crystal	symmetry	system	functional	remark	result	measured
Ti4CSb2	I4/mmm	(001) surface, 7.0 Å film	HSE06	doubtful: it includes the strain energy of another functional's geometry	surface energy γ 0.71 J/m^2	-
2H ε-GaSe	-	Cd on the Se site (CdSe) (site 2 of 2), 1 in 16	PBEsol	doubtful: it includes the strain energy of another functional's geometry	energy of substitution 2.69 eV	-
defect chalcopyrite HgAl2S4	-	neutral S vacancy (VS), 35-atom cell	HSE06	-	theoretical largest gap near EF 2.832 eV; theoretical energy gap between occupied and unoccupied states 2.832 eV	-
VCuAl (001)	P4/nmm	8.4 Å film	PBEsol	-	WF 4.57 eV	-
Y3GeTe2	C2/m	Hf on the Y site (HfY) (site 2 of 2), 1 in 18	rev-vdW-DF2	doubtful: it includes the strain energy of another functional's geometry	energy of substitution 1.85 eV	-
NiAgAl2	Fm-3m	-	PET-OMat-S (machine-learned potential)	-	atomic volume 14.1 A^3/atom	-
IrPdZnSn	I-4m2	neutral Ir vacancy, 32-atom cell	r2SCAN	-	density of states N(E) averaged over approximately EF ± 0.4 eV 0.364 states/eV per atom	-
Pt8ZnCd5Al2	Amm2	-	HSE06	-	theoretical bandgap 0.00 eV	-
CuAu-ordered CuInS2	P-4m2	Ir substituting for In, 1 in 8	r2SCAN	-	unit-cell parameter a 3.902 Å; c lattice constant 5.467 Å; mean dopant-site bond length (CN = 4) 2.318 Å; volume change per atom -1.902 %	-
Mg4Zn3	P6/mmm	-	HSE03	-	density of states N(E) averaged over approximately EF ± 0.4 eV 0.285 states/eV per atom	-
AgCu8In3	P3m1	Ge substituting for In (next to 3 Ag, 12 Cu and 1 In), 1 in 9	HSE06	-	density of states N(E) averaged over approximately EF ± 0.4 eV 0.238 states/eV per atom	-
Sn2ZrS6	C2/m	-	rev-vdW-DF2	-	atomic volume 22.8 A^3/atom	-
MnRh2Ga	Fm-3m	-	r2SCAN	-	net magnetization 1.09 μB per atom	-
rhombohedral Bi2Te3	R-3m	S on the Te site (STe) (3-fold site), 1 in 21	HSE06+D3(BJ)	-	theoretical largest gap near EF 0.770 eV; theoretical energy gap between occupied and unoccupied states 0.770 eV	undoped Bi2Te3 (R-3m): band gap = 0.13 eV (298 K)
Ta2W2C3Si (010)	C2/m	6.1 Å film	PBEsol	-	WF 4.67 eV	-
Ta2WMn	-	(100) film, about 9 Å thick ({110} on the underlying cubic axes), with Re for the outermost Mn	HSE12s+SOC	-	theoretical bandgap 0.00 eV	-
Rh4CuZnGa2	P4/mmm	neutral Zn-on-Rh antisite defect (ZnRh), 32-atom cell	r2SCAN	-	average outward breathing displacement of the defect's nearest neighbours 0.043 Å; maximum atomic displacement in the host lattice 0.089 Å	-
Pt2CuAl2	P4/mbm	neutral Al vacancy, 30-atom cell, from the pure elements	r2SCAN	-	formation enthalpy 2.34 eV	-
Ti5Ru4Al (110)	P4/mmm	8.7 Å film	HSE06	-	theoretical bandgap 0.00 eV	-
GaAl3N3Sb	-	neutral Sb vacancy (VSb) in a sheet, 32-atom cell	HISS	doubtful	WF 4.48 eV	-
HfWO4 (110)	I41md	9.6 Å film	PBEsol	-	density of states N(E) averaged over approximately EF ± 0.2 eV 0.282 states/eV per atom	-
Ge6AsNO8F6	R3	-	r2SCAN+rVV10	-	theoretical bandgap 2.70 eV	-
tetragonal SrMoO4	-	Hf on the Sr site (HfSr), 1 in 4	PBEsol+SOC	doubtful: the moment doesn't fit the electron count, so bands are partly filled on this k-mesh	cell spin magnetic moment 0.886 μ_B; largest on-site spin moment 0.563 μ_B; largest orbital moment magnitude on any atom 0.020 μ_B	-
SnGeSi5C3	Cm	-	r2SCAN	-	atomic volume 15.2 A^3/atom	-